formula  space group  method  low-frequency dielectric constant  measured
RhSbTe  Pca2_1  r2SCAN  29  -
K2ThSb2  P-3m1  r2SCAN+rVV10  19  -
Cs2Li2HfTe4  C2/m  r2SCAN  22  -
Nd2Zr2O7  Fd-3m  r2SCAN  33  static permittivity 23.4 (ceramic)
Ra2LaI4Br3  P2_1  r2SCAN+rVV10  10  -
Ba8Hf7TiO24  C2/m  r2SCAN  53  -
PbUO4  R-3m  r2SCAN+rVV10  36  -
BaCu2Te2  Pnma  r2SCAN  17  -
2H-CdI2  P-3m1  r2SCAN+rVV10  10  CdI2 (phase not stated): static permittivity 5.4 (along c, infrared reflectivity)
K2W4O13  P6  LDA  39  -
KAlO2  I-42d  r2SCAN  8  -
zinc blende LiF  -  r2SCAN+rVV10  4  LiF (cubic, Fm-3m): static permittivity 9
RbBiS2  R-3m  r2SCAN  50  -
La2O2Se  I4/mmm  r2SCAN  25  -
Ba2HgO3  P-6m2  r2SCAN+rVV10  14  -
NaLi2TaS4  I-42m  r2SCAN  7  -